Simulation summary

- Hg₃NbF₆ (P3̄1m), after r2SCAN structural relaxation: LAK (remark: without dispersion, so weakly bound layers or chains may lie too far apart) product ρλ of resistivity and mean free path (constant mean free path, along a) 16.5 ×10⁻¹⁶ Ω m², product ρλ of resistivity and mean free path (constant mean free path, along c) 188000 ×10⁻¹⁶ Ω m², product ρλ of resistivity and mean free path (constant mean free path, from the conductivity's mean over directions) 24.7 ×10⁻¹⁶ Ω m²
- Pd₃TlH (Pm3̄m), after r2SCAN structural relaxation: r2SCAN + SOC product ρλ of resistivity and mean free path (constant mean free path) 47.4 ×10⁻¹⁶ Ω m²
- Ru₃Sn₇ (Im3̄m), after r2SCAN structural relaxation: DFT (r2SCAN) product ρλ of resistivity and mean free path (constant mean free path) 25.6 ×10⁻¹⁶ Ω m²
- Ca₂Pd₂In (C2/c), crystal structure from r²SCAN, cell edges b, c, a in order of increasing length: DFT (r2SCAN) product ρλ of resistivity and mean free path (constant mean free path, from the conductivity's mean over directions) 32.2 ×10⁻¹⁶ Ω m²
- HfPdSi (Pnma), r2SCAN-optimized geometry with lattice parameters b < a < c: hybrid DFT (HSE06) (remark: its Fermi surface is small, so slight doping could change this greatly) product ρλ of resistivity and mean free path (constant mean free path, along a) 197 ×10⁻¹⁶ Ω m², product ρλ of resistivity and mean free path (constant mean free path, along b) 126 ×10⁻¹⁶ Ω m², product ρλ of resistivity and mean free path (constant mean free path, along c) 256 ×10⁻¹⁶ Ω m², product ρλ of resistivity and mean free path (constant mean free path, from the conductivity's mean over directions) 177 ×10⁻¹⁶ Ω m²
- ZrBi2 (Pnnm), r2SCAN structure, axes c < a < b: DFT-PBEsol (remark: without dispersion, so weakly bound layers or chains may lie too far apart) product ρλ of resistivity and mean free path (constant mean free path, along a) 132 ×10⁻¹⁶ Ω m², product ρλ of resistivity and mean free path (constant mean free path, along b) 55.7 ×10⁻¹⁶ Ω m², product ρλ of resistivity and mean free path (constant mean free path, along c) 67.7 ×10⁻¹⁶ Ω m², product ρλ of resistivity and mean free path (constant mean free path, from the conductivity's mean over directions) 74.4 ×10⁻¹⁶ Ω m²
- Y₃Pd₂ (R3̄), after r2SCAN structural relaxation: hybrid DFT (HSE06) (remark: a lower, magnetic state may exist) product ρλ of resistivity and mean free path (constant mean free path, along a) 32.4 ×10⁻¹⁶ Ω m², product ρλ of resistivity and mean free path (constant mean free path, along c) 23.3 ×10⁻¹⁶ Ω m², product ρλ of resistivity and mean free path (constant mean free path, from the conductivity's mean over directions) 28.7 ×10⁻¹⁶ Ω m²
- IrTe2 (P-3m1), r2SCAN structure: r2SCAN + SOC (remark: without dispersion, so weakly bound layers or chains may lie too far apart) product ρλ of resistivity and mean free path (constant mean free path, along a) 13.7 ×10⁻¹⁶ Ω m², product ρλ of resistivity and mean free path (constant mean free path, along c) 26.5 ×10⁻¹⁶ Ω m², product ρλ of resistivity and mean free path (constant mean free path, from the conductivity's mean over directions) 16.4 ×10⁻¹⁶ Ω m²